Computed values

* NiCo₂Cu₂Al in Imm2, on the lattice of IrCo2Cu2Al: r2SCAN meta-GGA spin polarisation of the electronic states near the Fermi level -50.09 %, highest spin moment of any atom 1.896 Bohr magnetons
* Hf₄Fe₃Ir in P4/mmm: TASK (remark: doubtful) spin polarisation of the electronic states near the Fermi level -25.29 %
* CeYAg₄In₂ in P4/mmm: SOGGA11 spin polarisation of the electronic states near the Fermi level 63.00 %
* LaTi₂BiO₆ in I4mm: DFT (PBEsol) spin polarisation of the electronic states near the Fermi level 30.98 %, highest spin moment of any atom 0.317 Bohr magnetons
* Nb₃CrN₄ in R3̄m: SCAN+rVV10 spin polarisation of the electronic states near the Fermi level 1.64 %
* Rb₂VBr₅ in I4mm, -0.8% uniaxial strain along [001]: mBEEF spin polarisation of the electronic states near the Fermi level 100 %, highest spin moment of any atom 2.065 Bohr magnetons
* MnFeCoNi₅ in Amm2: DFT (PBEsol) (remark: doubtful: two programs disagree under PBEsol) spin polarisation of the electronic states near the Fermi level -12.39 %
* MnCo₃ in P6₃/mmc, -1% biaxial strain in the (0001) plane: DFT (PBEsol) (remark: doubtful) spin polarisation of the electronic states near the Fermi level 42.33 %
* CeCu₂Sn₂ in I4/mmm: MS1 spin polarisation of the electronic states near the Fermi level 20.85 %, highest spin moment of any atom 0.913 Bohr magnetons
* Zr4CoRh5Sn4 in Pm: r2SCAN meta-GGA spin polarisation of the electronic states near the Fermi level 30.65 %, highest spin moment of any atom 1.177 Bohr magnetons
* CsIrF₆ in R3̄m: WC spin polarisation of the electronic states near the Fermi level -100 %, highest spin moment of any atom 0.866 Bohr magnetons
* FeCl₂F₆ in R3̄, on the lattice of OsCl2F6: r2SCAN+D3(BJ) spin polarisation of the electronic states near the Fermi level 99.89 %, highest spin moment of any atom 2.513 Bohr magnetons
* W₂ReTe₄Se₂ in P3m1: rVV10 (remark: doubtful) spin polarisation of the electronic states near the Fermi level 2.98 %, highest spin moment of any atom 0.107 Bohr magnetons
* WNiCoCu in F-43m, on the lattice of WRhCoCu: HSE06 hybrid DFT spin polarisation of the electronic states near the Fermi level 50.71 %
* Ni₅AuIn₂ in I4/mmm: r2SCAN meta-GGA (remark: doubtful) spin polarisation of the electronic states near the Fermi level -59.99 %
* C2CuN2Se2 in C2/m, at 1 GPa: r2SCAN+D3(BJ) spin polarisation of the electronic states near the Fermi level -10.35 %